Computed values

1. conversion of adsorbed CH2CH(CH2)O and adsorbed oxygen into adsorbed CH2CH(CH)O and adsorbed OH on Ir(211): harmonic transition-state theory on r2SCAN+rVV10//rev-vdW-DF2 (remark: the same calculation in rev-vdW-DF2 missed its lab check on barriers) log10 of the forward reaction rate per site in s⁻¹ at unit coverages and 200 °C -4.1, log10 of the forward reaction rate per site in s⁻¹ at unit coverages and 300 °C -1.1, log10 of the forward reaction rate per site in s⁻¹ at unit coverages and 400 °C 1.0, log10 of the reverse rate coefficient in s⁻¹ per surface site at 300 °C, for unit coverages of the reacting species -4.0